DFT results

| Formula | System | Theory | Remark | Grafting energy per molecule from the vapour onto the ungrafted surface (favourable when negative) [eV] |
|---|---|---|---|---|
| bare GaN(10-10) | ordered monolayer of the phosphonic acid C4H11O3P (R-PO(OH)2 → RPO3H* + H*, R = butyl, H* on a surface anion), 4.06 molecules per nm², 2 per cell | optB88-vdW on rev-vdW-DF2 geometries | not checked against measurements; protons moved, so the layer isn't quite the equation's product | -4.83 |